With HSE06 on r2SCAN+rVV10 geometries, we obtain for the α-PbO₂ phase of TiO₂ with 2 neodymium in place of titanium and 1 oxygen vacancy per 8 formula units (lowest in energy of the arrangements tried, cell shape and volume relaxed) (remark: the same calculation in r2SCAN+rVV10 missed its lab check; the rutile cell is partly reconstructed; the α-PbO2-type cell is probably only metastable; the α-PbO2-type cell is partly reconstructed; these methods wrongly put other TiO2 phases below rutile; the α-PbO2-type cell's phonons weren't tested) an energy with the rutile phase taken as zero of -120.6 meV per formula unit. With rev-vdW-DF2, we obtain for an adlayer of CO on Si-terminated TiSi(210) (axes b < c < a) (0.97 nm² cell) (remark: at best metastable in rev-vdW-DF2; a forced packing, past saturation) a Φ at 16.4 adsorbates per nm² of 6.04 eV and a layer-averaged Bader charge of the adsorbates at a surface density of 16.4 nm⁻² of -0.41 e. Calculations on the aqueous equilibrium [Hf(OH)2(H2O)6]²⁺ + C3H4O4 ⇌ [Hf(C3H2O4)(H2O)6]²⁺ + 2 H2O (ligand, in any protonation state: malonate) with r2SCAN-D4/SMD//B3LYP-D4 with 12 explicit outer waters (remark: not checked against measurements, and ωB97M-V/SMD's mean absolute error on binding constants is 1.8 log units) yield a log Keq at 25 °C of 10.1. With transition-state theory on rev-vdW-DF2//r2SCAN+rVV10, we obtain for the reaction [C5HF6O2]* + RuO4 → [C5HF6O2]O2RuO2* at a full inhibitor layer of hexafluoroacetylacetone (enol) (bound by Hhfac + NH2* → C5HO2F6* + NH3; 1.7 per nm²), less one molecule per cell, on amorphous Si3N4 with 4.3 NH2 and 4.3 NH per nm² (1.16 nm² cell, gas at 10 Pa) (remark: not checked against measurements; its edge-sharing tetrahedra may be unusually reactive; one patch of a glass that a learned potential made; the slab has a lower form; with estimated vibrations) an Arrhenius Ea of the reaction from the adsorbed state at 250 °C of 0.63 eV, a log10(k/s⁻¹) from the adsorbed state at 250 °C of 5.8, a log10 of the reverse rate constant in s⁻¹ at 250 °C of 2.2 and a log10 of the one-way (forward) rate per site in s⁻¹ at 250 °C, with no reverse reaction of -0.3. With r2SCAN+rVV10, we obtain for the reaction Ru(cymene)(chd) → C16H21Ru* + H* (by C-H scission; Ru(cymene)(chd) = (1,3-cyclohexadiene)(p-cymene)ruthenium) at a full inhibitor layer of bis(dimethylamino)dimethylsilane (bound by SiMe2(NMe2)2 → SiC6H17N2* + ½ H2; 1.9 per nm²) on bare Ru(0001) (1.57 nm² cell) (remark: an unconfirmed saddle; the inhibitors move aside, over an unknown barrier) a transition-state C–H distance (reacting atoms) of 1.63 Å, a transition-state H–Ru distance (reacting atoms) of 2.15 Å and a transition-state C–Ru distance (reacting atoms) of 3.73 Å. With r2SCAN+rVV10, we obtain for Si substituting for Ti at the coincidence interface of C54 TiSi2(001) with two sheets of graphene (one antisite atom per 0.59 nm², matched at 1:4 surface cells, rotated by 0.1°, graphene strained by -2.8% and -3.4%, with a the shortest axis and c the longest) (remark: the same calculation in r2SCAN missed its lab check; an idealized interface, with no sites tried inside the graphene) a Rice–Wang change in the work of separation per antisite atom on the TiSi₂ fracture surface (negative if embrittling) of -0.64 eV and a change in work of separation normalized by interface area, antisite atom on the TiSi₂ fracture surface of -0.17 J/m^2. With CCSD(T)//ωB97X-D3(BJ), we obtain for the gas-phase dissociative electron attachment e⁻ + Si(O)Me → SiO + CH3⁻ (remark: not checked against measurements) a thermochemical threshold at 0 K of 0.82 eV. With rev-vdW-DF2, we obtain for Br in place of one Mo atom 2.4 Å below the Si-terminated Mo3Si(110) surface (remark: metastable, as a structure with a displaced host atom lies over 1 eV lower) a Br z-coordinate relative to the top atoms of the clean slab (positive towards vacuum) of -2.50 Å, an off-site displacement of Br of 0.42 Å, a shortest Br–Mo distance of 2.43 Å, a shortest Br–Si distance of 2.54 Å, a Bader effective charge of Br of -0.60 e and a largest shift in a host atom's position of 0.32 Å. Calculations on isolated Pd atom on substrate-free 1H-WSe₂ single layer with a same-side Se vacancy pair on nearest-neighbour sites of the upper face (as adsorbed, bottom-side approach) with r2SCAN+rVV10 (remark: this method missed its lab check) yield an out-of-plane position relative to the sheet centre plane of -2.96 Å. Calculations on an O atom (bonded to 2 In and 1 Ga; 3.04 Å from the defect) at interstitial H (charge -1; as H on metal; nearest metals In at 2.0 Å, Ga at 2.1 Å, In at 2.2 Å, Ga at 2.6 Å and Ga at 3.0 Å) in non-crystalline In–Ga–Zn oxide with [In]:[Ga]:[Zn] = 2:2:1 with DFT-r2SCAN (remark: not checked against measurements; a learned potential made the glass; usually not the lowest form at this charge; without the cell's charged background, about 0.2 eV higher per unit of positive charge; with the core hole its sign may differ) yield an O 1s XPS binding energy shift (initial-state approximation) referenced to the mean of all O sites in the defect-free film of -0.25 eV and an O 1s BE shift (initial state only, same atom, defective minus pristine) of -0.11 eV. Calculations on an In atom (bonded to 6 O; 3.53 Å from the defect) at interstitial H (charge -1; as H on metal; nearest metals In at 1.9 Å, Zn at 1.9 Å, Zn at 3.0 Å, In at 3.1 Å and In at 3.3 Å) in amorphous In-Ga-Zn oxide (In:Ga:Zn = 5:1:6) with DFT-r2SCAN (remark: such values missed their lab check, which had only other elements; a learned potential made the glass; usually not the lowest form at this charge) yield a ¹¹⁵In nuclear quadrupole coupling constant (C_Q) of -132 MHz and an asymmetry ηQ of the quadrupole coupling tensor of 0.34. With PBE0-D3(BJ), we obtain for gaseous AlPhCl2 a r(Al-C) between the central atom and the ligand of 1.918 Å, a r(Al-Cl) between the central atom and the ligand of 2.088 Å, an IAO partial charge of the central Al atom of 1.04 e and an atoms-in-molecules (AIM) charge of the central Al atom of 2.35 e. With LAK on r2SCAN geometries, we obtain for a Zn atom (neighbours O at 1.98, 2.00, 2.03 and 2.06 Å; nearest metal Zn at 2.81 Å; 2.42 Å from the defect) at interstitial H (charge +1; as a hydroxyl; nearest metals Zn at 2.4 Å, Zn at 2.4 Å, Zn at 2.4 Å, In at 2.5 Å and In at 2.7 Å) in amorphous In-Zn mixed oxide with a molar In-to-Zn ratio of 1:3 (remark: such values missed their lab check; a learned potential made the glass) a ⁶⁷Zn C_Q of 21.5 MHz and an asymmetry ηQ of the quadrupole coupling tensor of 0.02. With CCSD(T)//ωB97X-D3(BJ), we obtain for gaseous AlMe2(iPr) (name: isopropyldimethylaluminium) a vertical ionisation energy (VIE) of 8.96 eV and an adiabatic ionisation potential (AIP) of 8.03 eV. With PBE0-D3(BJ)//ωB97X-D3(BJ), we obtain for gaseous SiClBr2 (name: dibromochlorosilyl radical) (remark: not checked against measurements) a vertical ionisation energy (VIE) of 8.87 eV, a VEA of 1.99 eV, an adiabatic electron affinity (AEA) of 2.93 eV and a vertical electron detachment energy of the anion of 3.67 eV. Calculations on randomly placed Al atoms on Ti sites in TiN [Fm-3m] (2.9 per 100 lattice sites, or 6% of the Ti sites) with LDA on PBEsol geometries yield a g(EF), electronic density of states per atom at the Fermi level of 0.39 states/(eV atom). With DFT (LDA), we obtain for HfO₂ with the monoclinic P21/c structure and dual cation substitution by La (12.5%) and Ta (12.5%) (cell and ions relaxed to zero stress, single Hf₂₄La₄Ta₄O₆₄ SQS cell) an average low-frequency dielectric constant at constant strain of 20.0, a lowest principal static dielectric constant at constant strain of 15.9, an intermediate principal static κ at fixed strain of 20.9 and a highest principal component of the static clamped-strain permittivity of 23.2. With r2SCAN+rVV10, we obtain for P42/nmc tetragonal Hf₀.₅Zr₀.₅O₂, Be on 3.12% of cation sites, compensating O vacancies on 1.56% of O sites (epitaxially strained to the (001) plane of the polar phase at -2% biaxial strain, in its own lowest-energy orientation, single Zr₁₆Hf₁₅BeO₆₃ SQS) a mean atomic charge of Be from Bader analysis of 1.76 e, a mean atomic charge of Hf from Bader analysis of 2.73 e, a mean atomic charge of Zr from Bader analysis of 2.69 e and a mean atomic charge of O from Bader analysis of -1.36 e. With DFT-PBEsol, we obtain for a single Cu adatom on two layers of pseudomorphic Rh on Ir(111) (remark: the added element's arrangement is assumed) a nearest-neighbour distance to Rh at the preferred adsorption site of 2.47 Å, a vertical distance above the outermost atom of the clean surface, at the minimum-energy site of 1.88 Å, an atoms-in-molecules (AIM) charge at the lowest-energy site of 0.17 e, an absolute Hirshfeld spin moment of the adatom at its most stable site of 0.00 μ_B and a ΔE(hcp − fcc) of 0.010 eV. Calculations on antipolar orthorhombic (Pbca) ZrO2 with Ge on 6.25% of the cation sites, with the dopants filling adjacent cation planes in turn, normal to the polar phase's c axis (fully relaxed Zr₃₀Ge₂O₆₄ supercell) with r2SCAN+rVV10 (remark: not checked against measurements) yield a ΔE vs. Pca2_1 of 22.5 meV per formula unit. With PBE0-D3(BJ), we obtain for gaseous SiCl4(NHMe2) a r_min(Si–Cl), centre to ligand of 2.079 Å, a longest Si-Cl bond length, centre to ligand of 2.110 Å, a r(Si-N) between the central atom and the ligand of 2.128 Å, an IAO partial charge of the central Si atom of 1.11 e and an atoms-in-molecules (AIM) charge of the central Si atom of 2.94 e. Calculations on Lu_Al–Al_i defect pair in Al₃Lu [#221] (lowest-energy structure identified) with r2SCAN + dilute-defect thermodynamics with r2SCAN vibrations (remark: not checked against measurements) yield a log10 of the equilibrium defect concentration per lattice site at 400 °C in the stoichiometric crystal of -23.3, a log10 of the equilibrium defect concentration per lattice site at 400 °C with 0.2 at.% excess Al of -30.5 and a log10 of the equilibrium defect concentration per lattice site at 400 °C with 0.2 at.% excess Lu of -14.3. With DFT-r2SCAN, we obtain for an O atom (neighbours Ga at 1.97 Å (which has 4 O), Zn at 2.03 Å (5 O), In at 2.09 Å (5 O), In at 2.33 Å (4 O); 2.39 Å from the defect) at an O vacancy (charge 0; the missing O was bonded to 1 In, 2 Ga and 1 Zn; nearest metals In at 1.6 Å, Zn at 2.0 Å, Ga at 2.3 Å, Ga at 2.5 Å and Ga at 2.8 Å) in non-crystalline InGaZnO₄ (remark: such values missed their lab check; a learned potential made the glass; the sign means little, as η is near 1) a NQCC C_Q for ¹⁷O of -1.78 MHz and an asymmetry ηQ of the quadrupole coupling tensor of 0.88. Calculations on a shorted capacitor of polar (Pca21) HfO2 (001) between Mo(110) electrodes (8 cation planes thick, bcc Mo strained to fit the film, abrupt single-domain model, polarization counted from cubic fluorite, at the interface that the polarization points toward) with r2SCAN+rVV10 (remark: not checked against measurements) yield an interfacial separation (outermost film cations to first electrode plane) of 2.58 Å, an electrode rumpling (first atomic layer) of 0.38 Å, an area-normalized Bader charge of the adjacent half-electrode of -0.24 e/nm², an avg. Bader charge, outermost film O of -1.26 e and a greatest out-of-plane protrusion of the film's O atoms past its interfacial cation layer of 0.85 Å.